First-principles data

r2SCAN run on NbPtSi (001) in Pnma, no. 62, 3.7 Å thick finished: work function φ = 4.21 eV
HSE06 run on Mn3FeNi2 (110) in P4/mmm, no. 123, 4.0 Å thick finished: work function φ = 3.93 eV
HSE03 run on Ca2GaAl2 (010) in C2/m, no. 12, 8.9 Å thick finished: work function φ = 3.50 eV
vdW-DF-cx run on Ir3Ni (110) in P4/mmm, no. 123, 7.6 Å thick finished: work function φ = 5.32 eV
r2SCAN run on Co4Zn (110) in I4/m, no. 87, 3.9 Å thick finished: work function φ = 4.56 eV
HSE06 run on Rh2CuAl (110) in Fm-3m, no. 225, 4.2 Å thick finished: work function φ = 4.88 eV
PBEsol run on ScAlGe (100) in Cmcm, no. 63, 3.9 Å thick finished: work function φ = 3.85 eV
PBEsol run on TiPdGe (11-20) in P-6m2, no. 187, 10.6 Å thick finished: work function φ = 4.48 eV
HSE06 run on Hf2NbWC4 (010) in C2/m, no. 12, 6.3 Å thick finished: work function φ = 3.66 eV
PBEsol run on Ba4Au3, (10-11) slab, ≈9 Å thick, Ba → Ca substitution at the outermost Ba sites finished: work function φ = 2.70 eV
LDA run on CuTeSe (001) in P2_13, no. 198, 9.4 Å thick finished: work function φ = 5.24 eV
PBEsol run on β-diuranium trinitride (10-11), 8.3 Å thick finished: work function φ = 3.07 eV
MS-B86bl run on Ag5Al, (11-20) slab, ~9 Å thick ({110} of the parent cubic lattice) finished: work function φ = 4.11 eV
HISS run on Ir5Rh4 (100) in I4/mmm, no. 139, 16.1 Å thick finished: work function φ = 4.53 eV
HSE06 run on RuAl12 (001) in Im-3, no. 204, 11.2 Å thick finished: work function φ = 4.00 eV
r2SCAN run on ErFe2B2 (100) in I4/mmm, no. 139, 7.1 Å thick finished: work function φ = 4.42 eV